First-principles data

At the r2SCAN on HSE06 geometries level, an iron-for-silicon substitution in beta-SiC (3C polytype, charge -1, spin 5/2, about Td symmetry, nucleus: C with 3 Si at 1.85 Å and 1 Fe at 2.00 Å, 2.0 Å from the atom with the most spin, mean of 4 alike) (remark: in a test radical the isotropic part was over 25% off the all-electron value) shows an A_iso(¹³C) of 4.93 MHz and a dipolar part of the ¹³C hyperfine interaction, (A∥ − A_iso)/2 of 3.03 MHz.